Calculated properties

When In on Ga's site next to Mn on Ga's site in wurtzite GaN (P63mc) (charge 0, spin 2, about Cs symmetry, nucleus: Ga with 4 N at 1.93 to 1.96 Å, 3.23 Å from the atom with the most spin, mean of 2 alike) is calculated with PBEsol on HSE06 geometries (remark: the isotropic part lacks core polarization), the isotropic hyperfine parameter a(⁶⁹Ga) is 23.1 MHz and the anisotropic part (A∥ − a<sub>iso</sub>)/2 of the ⁶⁹Ga hyperfine interaction is 1.64 MHz.
When lithium substituting for gallium adjacent to aluminum substituting for gallium (LiGa–AlGa) in monoclinic gallia (charge -1, spin 1/2, on the Ga site with 4 O at a mean 1.84 Å and the Ga site with 6 O at a mean 2.00 Å, about C1 symmetry, nucleus: Ga with 4 O at 1.83 to 1.86 Å, 4.27 Å from the atom with the most spin) is calculated with HSE06 (remark: the isotropic part lacks core polarization), the isotropic hyperfine parameter a(⁶⁹Ga) is -3.60 MHz and the anisotropic part (A∥ − a<sub>iso</sub>)/2 of the ⁶⁹Ga hyperfine interaction is 0.23 MHz.
When Hf on Ga's site in zinc-blende GaAs (F-43m) (charge 0, spin 1/2, about D2 symmetry, nucleus: Ga with 4 As at 2.44 to 2.46 Å, 4.06 Å from the atom with the most spin, mean of 4 alike) is calculated with HSE06 (remark: the isotropic part lacks core polarization), the isotropic hyperfine parameter a(⁶⁹Ga) is 15.4 MHz and the anisotropic part (A∥ − a<sub>iso</sub>)/2 of the ⁶⁹Ga hyperfine interaction is 0.32 MHz.
We ran r²SCAN on HSE06 geometries on silicon substituting for gallium adjacent to oxygen substituting for phosphorus (SiGa–OP) in zinc blende gallium(III) phosphide (F-43m) (charge +1, spin 1/2, about Cs symmetry, nucleus: Ga with 4 P at 2.36 to 2.37 Å, 3.78 Å from the atom with the most spin, mean of 2 alike) (remark: this charge is never the stable one; the isotropic part lacks core polarization; in a test radical the isotropic part was over 25% off the all-electron value) and found that its isotropic hyperfine parameter a(⁶⁹Ga) is 72.1 MHz and its anisotropic part (A∥ − a<sub>iso</sub>)/2 of the ⁶⁹Ga hyperfine interaction is 3.81 MHz.
We ran HSE06 on C on O's site next to Ga on Zr's site in monoclinic ZrO2 (P21/c) (charge 0, spin 1/2, on the O site with 3 Zr at a mean 2.09 Å, about C1 symmetry, nucleus: Ga with 3 O at 1.86 to 1.99 Å and 1 C at 1.92 Å, part of the defect, 1.92 Å from the atom with the most spin) (remark: this charge is never the stable one; the isotropic part lacks core polarization) and found that its isotropic hyperfine parameter a(⁶⁹Ga) is -145 MHz and its anisotropic part (A∥ − a<sub>iso</sub>)/2 of the ⁶⁹Ga hyperfine interaction is 6.12 MHz.
When indium substituting for tin adjacent to gallium substituting for tin (InSn–GaSn) in rutile stannic oxide (charge -1, spin 1/2, about Cs symmetry, nucleus: Ga with 6 O at 1.91 to 2.13 Å, part of the defect, 2.13 Å from the atom with the most spin) is calculated with PBEsol on HSE06 geometries (remark: the isotropic part lacks core polarization), the isotropic hyperfine parameter a(⁶⁹Ga) is -43.8 MHz and the anisotropic part (A∥ − a<sub>iso</sub>)/2 of the ⁶⁹Ga hyperfine interaction is 0.32 MHz.
We ran DD-PBE0 on HSE06 geometries on a substitutional nitrogen impurity adjacent to a substitutional gallium impurity (NGe–GaGe) in diamond-cubic germanium (Fd-3m) (at the measured lattice, charge -1, spin 1/2, about C3v symmetry, nucleus: Ga with 1 N at 2.14 Å and 3 Ge at 2.48 Å, part of the defect, 3.4 Å from the atom with the most spin) (remark: the cell is far too small for this state; sensitive to the k-mesh; rough, as it's sensitive to the k-mesh; the isotropic part lacks core polarization) and found that its isotropic hyperfine parameter a(⁶⁹Ga) is -12.0 MHz and its anisotropic part (A∥ − a<sub>iso</sub>)/2 of the ⁶⁹Ga hyperfine interaction is 4.88 MHz.